Simulation summary

crystal, theory, shortest distance across the interface [Å], interface dipole potential step ΔV [eV]
cubic NbN(100)/B6P(10-11), r2SCAN+rVV10, 2.37, -2.42